Computed values

single-silanol-terminated (101) surface of α-cristobalite SiO2 with a hydroxyl density of 4.9 nm⁻², etch step (*O)3SiCl + HCl(g) + H2O(g) → (*O)2SiCl2 + *OH + H2O(g) (HCl breaking the Si-O back bond, with H2O as the proton's relay), lateral cell size: 1.63 nm² by r²SCAN+rVV10 (remark: not checked against measurements; a better way to the gas may need less) => desorption energy E_des of the volatile product 0.44 eV
a-Si3N4 surface at coverages of 4.3 nm⁻² for NH2 and 4.3 nm⁻² for NH, etch step (*N)SiF3 + HCl(g) → *NH + SiClF3(g) (HCl breaking the last Si-N back bond; once the site has reacted with 2 HF), Si site, reactant r(Si-F) = 1.57, 1.58, 1.59 Å and r(Si-N) = 1.68 Å, rupture of the 1.68 Å bond, A_cell = 1.16 nm² by rev-vdW-DF2//r²SCAN+rVV10 (remark: not checked against measurements; a better way to the gas may need less; its edge-sharing tetrahedra may be unusually reactive; one patch of a glass that a learned potential made; one site of one small amorphous model; the reference surface relaxed to a lower form; the surface is metastable, as it has a lower form) => desorption energy E_des of the volatile product 0.16 eV